RPBE//rev-vdW-DF2 gives the reaction Rh(CH3CH(CH2)CH3)F2* → Rh(CH3CH(CH2)CH3)F* + F* on Al/Rh-terminated RhAl(110) (remark: this method puts whole depositions too far uphill) a reaction energy for separately adsorbed reactants and products of 0.01 eV. PBE0-D3(BJ) on r²SCAN+rVV10 geometries predicts that one CO2 molecule in methyl-terminated OSG (SiCOH) with Me/Si ≈ 0.67 (Si27C18O45H54 cell) (deepest energy well in a single cell, centered 2.54 Å from the closest atom of the undisturbed matrix, with a closest contact of 2.63 Å between O and H) (remark: not checked against measurements; the glass is a bond-switching model) has a solution energy (relative to the free gas, negative if bound) of -0.43 eV. ωB97X-D3(BJ) gives gaseous ZrCp2Cl2⁺ (doublet, cation of: dichlorobis(cyclopentadienyl)zirconium) a minimum center–ligand bond length r(Zr–C) of 2.478 Å, a longest Zr–C distance from the central atom to a ligand of 2.596 Å, a centre-to-ligand Zr–Cl distance of 2.340 Å, an angle between two Zr–Cl bonds of 100 degrees, a minimum Cl–Zr–Cp angle of 107 degrees and a Cl-Zr-Cp angle (max.) of 111 degrees. r²SCAN+rVV10 predicts that the band of the torsion of CH3 bonded to C (mixed with the skeletal bend at N bonded to two C and Hf; 2 modes per cell) at the reacting site after the step O-H* + Hf(NEtMe)4 → O-Hf(NEtMe)3* + HNEtMe on Ge(100)-(2×1) surface made up of H–Ge–Ge–OH dimers with all OH groups on one side of the row (1.3 nm² surface cell) (remark: the product may have lower forms) has a fraction of the band's vibrational character from the assigned motion of 28 %.